Computed values

Within PBEsol + transition-state theory with r2SCAN vibrations, Al3Ta (I4/mmm) (0.2 at.% excess Ta, D022 structure) (remark: the same calculation in r2SCAN missed its lab check on diffusion in compounds; a lower path may exist) is found to have an activation energy for net-transport (non-tracer) diffusion of Ta in the basal plane at 300 °C of 2.40 eV, a log10 of the mass-transport (not tracer) diffusion coefficient of Ta in cm²/s at 100 °C in the basal plane of -36.9, a log10 of the mass-transport (not tracer) diffusion coefficient of Ta in cm²/s at 300 °C in the basal plane of -25.6 and a log10 of the mass-transport (not tracer) diffusion coefficient of Ta in cm²/s at 400 °C in the basal plane of -22.5.